the F_O defect in a-In-Ga-Zn-O with a cation ratio of In:Ga:Zn = 1:2:1 (at an O site originally bonded to Ga at 1.84 Å, Ga at 1.87 Å, Zn at 2.33 Å, Fermi level at the conduction band minimum, against ½F2 and ½O2) was studied in HSE06 (relaxed in HSE06) (remark: a learned potential made the glass; not checked against measurements; one site in one model; includes a lasting rearrangement of the glass), where its formation energy (charge -1) equals 0.23 eV.
Cadmium replacing silicon in β-silicon carbide (charge +1, 3 unpaired electrons, no free-carrier scattering, 1e20 defects/cm³) was studied in r2SCAN + T-matrix and Boltzmann transport (remark: this method missed its lab check on dopants that give free carriers; leaves out scattering by the defect's spin or reorientation), where its mean phonon-defect scattering rate from the mass change alone (2 THz) equals 0.75 ns⁻¹, its mean phonon-defect scattering rate from the mass change alone (3 THz) equals 5.8 ns⁻¹, its mean phonon-defect scattering rate from the mass change alone (4 THz) equals 40 ns⁻¹, its mean phonon-defect scattering rate from the mass change alone (6 THz) equals 350 ns⁻¹, its mean phonon-defect scattering rate from the mass change alone (8 THz) equals 85 ns⁻¹ and its mean phonon-defect scattering rate from the mass change alone (12 THz) equals 58 ns⁻¹.